DFT (PBEsol) predicts that intermetallic BaHg2 [Imma] has an enthalpy of formation of -0.58 eV atom⁻¹.
v2-sregTM gives Na2LiNiH6 (sodium lithium nickel hydride) [Fm-3m] a mean density of states in a window of roughly ±0.2 eV centred on EF of 0.255 states/eV per atom.
MACE-MPA-0 (machine-learned potential) predicts that SrCaOsH6 (strontium calcium osmium hydride) [F-43m] has an isotropic shear modulus μ (Hill approximation) of 38.85 GPa, a polycrystalline Young's modulus (Hill) of 95.83 GPa, an elastic tensor component C11 of 120.8 GPa, an elastic tensor component C12 of 29.43 GPa, an elastic tensor component C44 of 34.88 GPa and a Voigt-Reuss-Hill Poisson ratio ν_VRH of 0.233.
HISS+SOC gives PbHg4SeTe4 [Imm2] an average volume per atom of 35.3 A^3/atom.
rev-vdW-DF2 predicts that HfSTe [P2/m] has an average volume per atom of 26.1 A^3/atom.
HISS predicts that intermetallic Mo3RhPt2 [P3m1] has a theoretical bandgap energy of 0.00 eV.
optB88-vdW predicts that MgLu2SiO6 [R-3] (remark: doubtful) has a harmonic mean of the directional hole effective masses of 2.241 m_0.
optB88-vdW predicts that Cu4NiAl5 [P4/mmm] has a mean density of states in a window of roughly ±0.2 eV centred on EF of 0.242 states/eV per atom.
DFT (PBEsol) gives MgZnO2 (magnesium zinc oxide) [R-3m] an enthalpy of formation of -2.11 eV atom⁻¹.
DFT (PBEsol) predicts that thortveitite-type magnesium diarsenate (+1% [010] uniaxial strain) has a lowest photon energy hν with α ≥ 10 μm⁻¹ of 4.478 eV, a R(589 nm) of 9.782 %, a n at 589 nm of 1.910, an absorption index k at 589 nm of 0.000, a n at 193 nm of 1.945 and an absorption index k at 193 nm of 0.426.
SevenNet-0 (machine-learned potential) predicts that Ti3SiO [Cmcm] (remark: without LO-TO splitting) has a maximum zone-center phonon frequency (no LO-TO splitting) of 370 cm⁻¹.
r²SCAN-L gives intermetallic Nb3Cu [Pm-3n] (same cell size and shape as Nb3Au) a theoretical bandgap energy of 0.00 eV.
HSE12s predicts that ScZnAlSn [Pmmm] has a K0 of 76 GPa.
rigid-ion Morse (force field) gives Sr3MgZr4O12 [P-42m] (remark: without LO-TO splitting) a maximum zone-center phonon frequency (no LO-TO splitting) of 957 cm⁻¹.
SCAN predicts that Rb2K2MgBi2 [R-3m] (remark: doubtful: it includes the strain energy of another functional's geometry) has an enthalpy of formation of -0.41 eV atom⁻¹.
rVV10 gives C5H5N3Te [P-1] an enthalpy of formation of 0.05 eV atom⁻¹.
hybrid DFT (HSE06) predicts that ZnLa2PbO6 [R-3] has an average volume per atom of 13.7 A^3/atom.
hybrid DFT (HSE06) gives KUCuS3 [Cmcm] (+1.5% uniaxial strain along [001]) (remark: doubtful) a theoretical bandgap energy of 2.18 eV.
MACE-MPA-0 (machine-learned potential) predicts that Ag5Al6 [Immm] (remark: doubtful: it relaxed to a cell whose proportions differ from the given one's by over 8%) has a minimum optical phonon frequency ω_min at the Γ point (imaginary modes negative) of 45.73 cm⁻¹.
DFT-LDA predicts that KNa2Cl3 [P-3m1] has an average volume per atom of 22.7 A^3/atom.
hybrid DFT (HSE06) gives intermetallic SrIr3Ga2 [P6/mmm] (+3.38% [1-100]/[11-20] shear strain) a theoretical bandgap energy of 0.00 eV.
In the lab, Cu3Se2 (P-421m) shows a formation enthalpy of -0.201 eV/atom (298.15 K, mean of direct synthesis calorimetry and electrochemical cell results). SCAN+rVV10 gives Cu3Se2 [R32] an enthalpy of formation of -0.13 eV atom⁻¹.
DFT-LDA gives Ta3N5 [Cmcm] (+4.5% shear strain between [001] and [010]) an electron effective mass of 0.39 m_0.
Experimentally, unstrained GaN (zincblende, F-43m) has an electron mass of 0.15 m_e. DFT-LDA gives zinc-blende gallium mononitride (+0.8% [110] uniaxial strain) an electron effective mass of 0.16 m_0.